Simulation summary

We ran LAK on r2SCAN geometries on an O atom (bonded to 2 In and 1 Zn at 1.87 to 2.13 Å) in low-density amorphous structure of InGaZnO<sub>4</sub> at 5.53 grams per cubic centimetre (defect-free, melt-quenched sample 2) (remark: such values missed their lab check; a learned potential made the glass) and found that its oxygen-17 quadrupolar coupling C_Q is 5.04 MHz.